scission of surface-bound CCHCHCC into surface-bound CCHCHC and a carbon adatom on Ir(211); RPBE//rev-vdW-DF2 (remark: the barrier may be too low, as DFT didn't follow the whole path); activation energy (Ea) relative to the adsorbed reactant state 1.12 eV